Relaxed structures from a DFT study of Ga on Hf's site near the interface of amorphous HfO2 on amorphous In3GaZn2O8

They can include metastable forms and reference structures, such as a clean host or a free molecule. Learned potentials proposed many of the starting structures, and made any amorphous part.

A periodic cell (Ga21Hf79In60O320Zn40, charge +1), relaxed in HSE06:
520
Lattice="11 11 0 -11 11 0 0 0 26.6804" pbc="T T T"
O 4.345 5.77 0.309
In 1.72 9.236 0.273
O 4.351 16.796 0.334
In 1.722 20.249 0.265
O -5.932 11.02 0.511
O 5.046 11.026 0.533
O -7.518 8.298 0.718
O 3.485 8.281 0.708
Ga 0.831 4.073 0.754
Ga 0.824 15.078 0.754
O -0.495 5.389 0.918
In -1.374 12.827 0.95
O -0.495 16.397 0.905
In -1.355 1.817 0.958
O 0.413 7.776 1.116
Zn -5.911 12.877 1.106
Zn 5.062 12.882 1.117
O 0.407 18.786 1.103
O -3.961 5.306 1.429
Zn -4.099 7.386 1.423
Zn 6.897 7.392 1.418
O -3.965 16.301 1.408
O -3.574 9.695 1.478
O 7.437 9.672 1.461
O -2.149 18.352 1.531
O -2.145 7.361 1.564
In -1.395 9.402 1.796
In -1.386 20.396 1.786
O 0.608 2.583 1.912
O 0.695 10.207 1.9
In -9.085 11.945 1.926
In 1.892 11.94 1.947
O 0.597 13.589 1.906
O 0.702 21.217 1.893
O 1.943 5.064 1.961
In -6.137 9.526 1.961
In 4.843 9.52 1.963
O 1.936 16.073 1.964
In 3.663 6.521 2.091
In 3.661 17.537 2.112
Zn 7.216 11.408 2.308
In -2.103 16.28 2.345
In -2.098 5.272 2.36
Ga 0.737 6.457 2.406
Zn -3.779 11.406 2.371
O -7.424 13.149 2.438
O 3.554 13.152 2.441
Zn -5.054 15.133 2.443
Zn 5.936 15.133 2.441
Ga 0.732 17.469 2.397
O -1.76 11.419 2.482
O 9.237 11.409 2.482
O -4.539 13.287 2.509
O 6.449 13.285 2.512
O 5.379 7.626 2.749
O -1.818 3.209 2.776
O -5.618 7.632 2.762
O -1.823 14.221 2.763
O -7.885 10.413 2.92
O 3.105 10.406 2.925
Zn 3.03 3.819 3.267
O 2.126 7.362 3.257
Zn 3.022 14.825 3.272
O 2.112 18.373 3.261
O 4.61 5.04 3.433
O 4.604 16.043 3.442
O 5.761 10.704 3.549
O -5.244 10.702 3.576
O -0.516 16.992 3.646
O -0.509 5.989 3.658
In 1.52 9.246 3.697
In 1.525 20.265 3.698
O -0.758 9.104 3.886
Zn -6.805 11.842 3.869
Zn 4.202 11.843 3.852
O -0.753 20.099 3.877
In 0.008 3.333 4.012
Zn 7.769 13.444 3.97
Zn -3.22 13.466 3.972
In 0.001 14.352 4.001
O -3.106 5.634 4.246
O -3.114 16.633 4.232
O 0.658 1.268 4.323
O 0.655 12.283 4.306
In -1.067 11.123 4.525
In 9.93 11.114 4.529
O 1.851 3.995 4.749
In -5.247 6.586 4.671
In 5.75 6.585 4.66
In -1.781 7.395 4.675
In -1.779 18.395 4.676
O 1.842 15 4.755
O -3.738 8.104 4.885
O 7.262 8.102 4.865
O -3.004 11.688 4.933
O 7.996 11.677 4.94
In 6.612 9.938 5.327
In -4.383 9.94 5.353
O -7.54 12.298 5.537
O 3.454 12.312 5.511
O -1.201 3.666 5.643
O -1.216 14.667 5.631
O 3.812 6.9 5.673
O -9.169 9.318 5.749
O 1.823 9.29 5.744
O -3.949 14.111 5.676
O 7.06 14.098 5.682
O 3.809 17.914 5.678
Ga -2.912 4.654 5.855
Ga -2.92 15.668 5.85
In 2.59 5.25 6.224
In 2.586 16.263 6.224
O 4.718 9.703 6.324
In -9.482 12.071 6.274
In 1.512 12.111 6.256
O -4.689 5.516 6.356
O -6.268 9.704 6.359
O -4.689 16.527 6.353
Ga -7.669 8.474 6.527
Ga 3.329 8.462 6.514
O -0.367 11.018 6.529
O 10.624 11.007 6.541
O -1.112 7.906 6.558
O -1.112 18.913 6.556
Ga 4.242 11.4 6.918
In -3.38 12.448 6.936
In 7.613 12.426 6.944
Zn -5.494 14.606 6.888
Zn 5.501 14.598 6.88
Zn 0.298 9.158 6.981
Ga -6.743 11.403 6.953
Zn 0.302 20.153 6.992
O -3.556 10.385 7.221
O 7.417 10.364 7.207
O -5.431 12.582 7.419
O 5.554 12.571 7.399
O -2.186 16.307 7.442
O 3.83 4.263 7.503
O -2.19 5.288 7.456
O 1.011 5.479 7.493
O 3.826 15.265 7.495
O 1.003 16.489 7.489
In -0.437 3.941 7.67
In -0.45 14.953 7.663
O 0.836 2.215 7.931
Ga -1.849 7.015 7.944
O -8.267 11.262 7.946
O 2.718 11.275 7.913
O 0.833 13.237 7.919
Ga -1.858 18.034 7.947
O -1.94 2.293 8.079
O -1.941 13.307 8.079
Zn -4.639 6.043 8.179
O 2.796 8.096 8.244
Zn -4.654 17.066 8.172
O 2.782 19.101 8.251
In -0.73 11.569 8.565
In 10.283 11.563 8.581
O -3.461 7.536 8.742
O 7.532 7.549 8.745
O -4.668 15.104 8.826
O 6.325 15.076 8.819
O 0.453 9.755 8.87
O 0.459 20.751 8.881
Zn 1.467 6.693 8.983
Zn 1.458 17.7 8.983
In -3.953 9.627 9.095
In 7.022 9.659 9.091
O -0.591 6.998 9.294
Zn 2.134 12.917 9.34
O -0.597 18.013 9.296
Zn -5.551 12.339 9.434
Zn 5.42 12.324 9.411
Zn -8.872 12.91 9.369
In 4.302 4.459 9.55
In 2.602 9.77 9.523
In 4.289 15.472 9.541
In -8.419 9.76 9.554
O -5.908 10.407 9.581
O 5.003 10.392 9.573
O 9.024 10.031 9.744
In -2.996 3.334 9.766
O -0.985 4.211 9.797
O -5.747 6.419 9.835
O 5.251 6.428 9.831
O -1.981 10.055 9.758
O 7.282 12.235 9.751
O -3.701 12.351 9.828
In -2.995 14.387 9.81
O -0.993 15.238 9.793
O -7.018 13.447 9.899
O 3.98 13.459 9.882
O 2.655 5.631 10.265
Ga -0.513 8.784 10.255
O 2.642 16.646 10.26
Ga -0.52 19.792 10.277
O -0.59 1.176 10.537
O -0.593 12.206 10.509
O 1.33 8.023 10.709
O 2.313 11.44 10.729
O 1.304 19.032 10.745
Ga -1.215 5.876 10.783
O -8.699 11.433 10.76
Ga -1.213 16.907 10.786
In -4.02 7.027 11
In 6.981 7.051 10.989
In 3.749 7.179 11.131
O 1.647 2.949 11.201
O -3.009 5.245 11.181
O -4.317 9.057 11.2
O 6.632 9.071 11.16
O 1.656 13.958 11.197
O -2.999 16.274 11.214
In 3.751 18.172 11.154
O -1.85 7.634 11.313
In -2.47 11.605 11.294
In 8.514 11.551 11.275
O -1.856 18.658 11.324
O -7.399 9.15 11.483
O 3.562 9.146 11.544
Ga -5.809 10.118 11.536
Ga 5.151 10.128 11.531
In -0.398 3.012 11.582
In -0.377 14.027 11.562
O -2.5 2.684 11.793
Zn 0.743 11.352 11.8
Zn -10.26 11.348 11.861
In -7.445 12.896 11.929
In 3.555 12.918 11.909
O -2.445 13.752 11.884
In 2.045 4.758 12.128
O -0.223 9.665 12.068
O -6.931 15.039 12.143
O 4.024 15.055 12.136
In 2.016 15.78 12.13
O -0.238 20.663 12.13
O -0.131 5.211 12.169
O -5.565 11.877 12.247
O 5.42 11.887 12.222
O -0.138 16.215 12.162
O 5.374 6.751 12.543
O -5.61 6.731 12.557
In 1.29 8.305 12.783
In 1.226 19.242 12.828
Zn -2.996 4.188 12.92
Zn -2.843 15.297 13.004
In -1.915 8.76 13.061
O -2.872 10.72 13.092
O 8.052 10.668 13.057
O -0.15 12.477 13.123
In -1.901 19.729 13.122
O -0.174 1.507 13.158
O 2.566 6.583 13.179
O 2.619 17.601 13.152
Ga 5.014 5.086 13.275
Ga 4.928 16.098 13.304
O -8.373 12.002 13.584
O 2.632 12.019 13.564
O -5.802 9.846 13.66
O 5.192 9.868 13.674
O -0.334 7.477 13.851
O 6.361 15.132 13.859
O -4.509 15.216 13.89
O -0.355 18.394 13.899
O 1.225 3.928 13.963
Zn -5.177 8.03 13.998
Zn 5.832 8.059 13.978
O 1.164 14.981 13.982
O 7.678 7.69 14.101
O -3.306 7.757 14.12
Hf -4.658 11.424 14.221
Hf 6.344 11.441 14.191
Ga 0.008 16.567 14.189
Zn -7.636 10.332 14.313
Zn 3.352 10.357 14.311
O -1.828 4.594 14.421
Hf -0.049 5.569 14.362
O 2.214 8.76 14.641
Zn -1.235 11.613 14.605
Hf 1.186 13.045 14.622
O -1.711 15.882 14.644
Hf 1.182 2.028 14.682
Zn 9.762 11.748 14.677
O 2.185 19.765 14.659
O 4.295 5.289 14.993
O 4.219 16.28 15.031
O -5.752 12.963 15.126
O 5.195 12.951 15.124
Hf 3.107 6.986 15.327
Hf 3.021 17.964 15.343
O 0.464 10.904 15.363
O -10.54 10.962 15.39
O 8.044 11.547 15.381
O -2.957 11.559 15.415
Zn -2.854 17.584 15.542
Zn -2.731 6.725 15.58
O -0.594 13.342 15.572
O -0.563 2.453 15.66
O -6.202 7.96 15.67
O 4.851 7.99 15.679
O 1.461 5.919 15.818
Hf -5.209 14.943 15.827
Hf 5.774 14.921 15.816
O 1.178 17.048 15.774
O -1.011 5.96 16.247
O -5.181 10.749 16.153
O 5.854 10.791 16.169
O 2.424 13.319 16.216
O -8.541 13.373 16.23
O -7.898 10.71 16.274
O 3.124 10.689 16.275
Hf -1.749 3.872 16.436
O -4.109 5.496 16.401
O 7.445 13.865 16.437
Hf -1.603 14.749 16.409
O -3.474 13.938 16.451
O -4.241 16.558 16.497
Hf -9.658 9.75 16.644
Hf 1.358 9.738 16.666
Hf -6.692 12.212 16.83
Hf 4.311 12.2 16.842
O 7.569 8.02 17.035
O -3.376 7.965 17.066
O -1.476 16.916 17.114
Hf -5.223 8.93 17.168
Hf 5.756 9.011 17.172
O 2.449 7.84 17.266
Hf -3.217 11.989 17.331
Hf 7.766 11.958 17.319
O 2.472 18.773 17.265
O -0.204 19.304 17.348
O -0.237 8.321 17.386
O -6.396 14.434 17.369
O 4.517 14.445 17.355
O 0.139 4.129 17.595
Hf 0.619 6.434 17.635
O 0.209 15.107 17.551
O 9.446 10.706 17.652
O -1.556 10.77 17.706
Hf 0.724 17.481 17.736
Hf 2.025 3.333 17.907
Hf 2.129 14.331 17.882
O -2.159 16.031 18.039
O -1.756 2.105 18.233
O -2.361 4.692 18.21
O -1.723 13.229 18.21
O -5.073 12.297 18.283
O 5.922 12.314 18.307
Hf -1.973 19.821 18.292
Hf -3.917 6.045 18.356
O -5.688 7.408 18.444
Hf -1.987 8.855 18.352
Hf -4.097 17.22 18.391
O 5.269 7.452 18.459
O -6.514 9.9 18.515
O 4.46 9.945 18.533
O -3.799 10.06 18.501
O 7.194 10.069 18.524
O -9.727 10.686 18.454
O 1.284 10.71 18.467
O 2.17 5.206 18.708
O -7.645 12.876 18.664
O 3.369 12.864 18.682
O 2.209 16.199 18.732
O 0.899 2.151 19.119
O 0.938 13.195 19.128
Hf -0.519 0.58 19.21
Hf -0.483 11.601 19.228
O -4.921 15.773 19.301
O 5.974 15.808 19.299
Hf -0.947 3.699 19.429
Hf -7.356 8.159 19.411
Hf 3.561 8.207 19.418
Hf -5.764 13.988 19.44
O -0.315 5.899 19.507
O -2.644 7.23 19.501
Hf 5.233 14.007 19.466
Hf -0.764 14.705 19.461
O -0.26 16.858 19.542
O -2.67 18.236 19.497
O 1.51 18.712 19.715
O 1.489 7.757 19.77
O -0.98 9.537 19.994
Hf -5.107 10.704 20.021
Hf 5.895 10.718 20.041
O -0.977 20.494 19.956
Hf -8.513 11.684 20.078
Hf 2.506 11.699 20.114
O -4.167 13.417 20.482
O 6.82 13.449 20.518
Hf 1.526 5.799 20.63
O 3.629 6.59 20.642
O -2.294 15.496 20.556
O -1.168 1.961 20.692
O -2.295 4.518 20.72
O -8.296 9.721 20.729
O -6.485 12.05 20.707
O 4.514 12.06 20.742
O -1.131 12.984 20.685
Hf 1.572 16.803 20.68
O 3.633 17.586 20.696
O 2.704 9.738 20.758
O -5.939 9.042 20.901
O 5.056 9.056 20.904
O 0.484 4.013 21.03
O -10.372 11.198 20.99
O 0.637 11.21 21.008
Hf -1.696 6.354 21.139
O -6.703 14.709 21.121
O 0.527 15 21.077
Hf -1.696 17.33 21.108
Hf 0.689 9.096 21.212
O 4.294 14.708 21.166
Hf 0.691 20.091 21.176
O -3.689 10.627 21.38
O 7.314 10.637 21.397
O -8.697 12.936 21.706
O 2.301 12.933 21.745
O 0.105 6.995 21.887
Hf -3.466 14.493 21.94
O 0.114 17.988 21.865
Hf 7.5 14.494 22.004
Hf 0.319 2.161 22.07
O -2.951 7.612 22.108
Hf 0.317 13.13 22.123
O -2.928 18.598 22.095
Hf 4.396 5.505 22.218
O -4.577 16.206 22.343
Hf 4.409 16.503 22.269
O -4.579 5.215 22.397
O 2.264 5.649 22.523
Hf 3.907 9.148 22.613
Hf -7.104 9.153 22.601
Hf -6.838 13.161 22.637
O 2.272 16.645 22.571
Hf -2.793 9.527 22.671
Hf 8.216 9.516 22.663
Hf 4.159 13.16 22.676
O 1.967 8.572 22.829
O -0.774 9.409 22.802
O 1.961 19.575 22.807
O -0.765 20.411 22.779
O -2.133 16.301 22.981
O -2.133 5.358 23.074
O 4.207 11.045 23.128
O -6.8 11.052 23.109
O -4.781 13.376 23.203
O -2.071 13.608 23.238
O -2.094 2.614 23.274
O -6.204 7.391 23.278
O 4.812 7.373 23.255
O 6.201 13.366 23.261
O 4.052 4.057 23.617
O 0.604 0.688 23.71
O 0.602 11.679 23.732
O 4.049 15.056 23.662
O 0.429 3.259 23.811
Hf -3.718 6.59 23.812
Hf 1.354 6.87 23.823
O 0.443 14.253 23.833
Hf -3.725 17.568 23.771
Hf 1.363 17.891 23.84
O -2.374 10.918 24.236
O 8.624 10.903 24.24
O 7.288 8.628 24.254
O -3.713 8.651 24.273
Hf -1.277 15.227 24.538
Hf -1.277 4.221 24.555
Hf -3.453 12.706 24.632
O -7.78 12.848 24.552
O 3.215 12.827 24.576
Hf -0.488 10.25 24.705
Hf 7.549 12.698 24.669
Hf -0.476 21.256 24.678
O -7.246 9.221 24.842
O 3.769 9.202 24.842
O -0.056 5.915 24.913
O -4.858 11.211 24.916
O 6.145 11.195 24.943
O -0.053 16.916 24.891
O -5.235 5.821 25.004
O 5.776 5.805 24.985
O 2.825 6.31 25.028
O 2.816 17.332 25.064
O 0.591 8.51 25.244
O 0.603 19.518 25.234
Hf 1.173 1.911 25.252
Hf -6.864 11.138 25.257
Hf 4.135 11.12 25.275
Hf 1.176 12.906 25.277
O -2.972 14.517 25.429
O -2.54 17.21 25.409
O -2.967 3.511 25.47
O -2.569 6.242 25.482
Hf 3.848 4.333 25.59
Hf -6.495 7.416 25.597
Hf 4.509 7.39 25.583
Hf 3.848 15.358 25.628
Hf -3.706 9.925 26.088
Hf 7.309 9.893 26.07
O -0.14 0.571 26.182
O -0.405 3.12 26.206
O -1.702 9.162 26.221
O -0.148 11.576 26.199
O -0.418 14.13 26.202
O -1.692 20.148 26.2
O 2.159 3.521 26.272
Zn -4.237 4.687 26.307
O 2.159 14.521 26.285
Zn -4.248 15.667 26.294
Hf -0.966 7.116 26.369
O -5.737 14.185 26.395
O 5.259 14.209 26.432
Hf -0.967 18.114 26.352
O 6.058 8.303 26.547
O -8.609 11.308 26.501
O 2.381 11.289 26.51
O -4.946 8.319 26.567
O -3.038 11.982 26.593
O 7.971 11.964 26.616
